{"compound": "Si7Ge3Sn4", "space_group": "R3m", "system": "+1% (10-10) biaxial strain", "method": "PBEsol", "volume [Å³ per atom]": 24.6}
{"compound": "TiGePTe2", "system": "sheet, +2% biaxial strain in its plane", "method": "rev-vdW-DF2", "density of states within about 0.2 eV of the Fermi level [states/eV per atom]": 0.444, "energy relative to the unstrained cell [meV/atom]": 5.729, "mean in-plane stress, positive in tension [N/m]": 1.712}
{"compound": "NbNaSeS", "space_group": "P-6m2", "method": "PBE+rVV10L", "remark": "doubtful", "hole mass (harmonic mean over directions) [m_e]": 0.674}
{"compound": "ZnCuGe2O6", "space_group": "R3", "method": "MACE-MPA-0 (machine-learned potential)", "bulk modulus [GPa]": 183}
{"compound": "Ca4PBiO", "space_group": "I4mm", "system": "biaxially strained by +1% in the (100) plane, cell otherwise fixed", "method": "PET-MAD-S 1.6 (machine-learned potential)", "remark": "without LO-TO splitting", "top optical phonon [cm⁻¹]": 380}
{"compound": "HfZr3Se8", "space_group": "Pmmm", "method": "r²SCAN", "density [g/cm³]": 6.362, "mean distance to the nearest neighbour [Å]": 2.795, "lattice constant a [Å]": 4.867, "lattice constant b [Å]": 6.594, "lattice constant c [Å]": 8.816, "mean distance from the Se site to its 4 nearest neighbours [Å]": 2.848}
{"compound": "SrMg2In intermetallic", "space_group": "P4/mmm", "method": "PBEsol", "energy of formation [eV per atom]": -0.11}
{"compound": "ordered PdSn0.5Ge0.5", "space_group": "Pmn2_1", "system": "uniaxial strain ε = -3% along [100]", "method": "TPSS", "density of states within about 0.2 eV of the Fermi level [states/eV per atom]": 0.250}
{"compound": "Fe2CoCu intermetallic", "space_group": "Cmmm", "method": "PBEsol", "net moment [μB per atom]": 1.65}
{"compound": "hafnium iron rhodium boride (Hf2FeRh5B2)", "space_group": "P4/mbm", "method": "PBE", "net moment [μB per atom]": 0.38}
{"compound": "ordered In0.6Al0.4P0.6As0.4", "space_group": "Cm", "system": "+1.5% (001) biaxial strain", "method": "PBE", "hole mass (harmonic mean over directions) [m_e]": 0.180}
{"compound": "zinc iron oxide (ZnFeO2)", "space_group": "P4/mmm", "method": "PBEsol", "volume [Å³ per atom]": 9.7}
{"compound": "GaBi3Se3Te3", "system": "freestanding sheet", "method": "HSE06", "theoretical smallest direct gap [eV]": 1.381}
{"compound": "LaScPb intermetallic", "space_group": "I4/mmm", "method": "PBEsol", "remark": "without LO-TO splitting", "top optical phonon [cm⁻¹]": 203}
{"compound": "LaNi2Sn2 intermetallic", "space_group": "I4/mmm", "method": "RPBE", "volume [Å³ per atom]": 21.7}
{"compound": "barium tin titanium oxide (Ba2SnTiO6)", "space_group": "Pmm2", "method": "HSE06", "theoretical band gap [eV]": 3.58}